formula & space group & case & method & a-axis length [Å] & b lattice parameter [Å] & c-axis lattice parameter [Å] & average bond length at the dopant site (6 nearest neighbors) [Å] & atomic volume change ΔΩ/Ω0 [%] \\
\hline
ordered Hf0.25Zr0.25Ti0.5O2 & Cmm2, orthorhombic & vanadium substitutional on Ti (site 1 of 2), 12.5% V & r2SCAN & 6.657 & 6.682 & 6.206 & 1.957 & -0.310 \\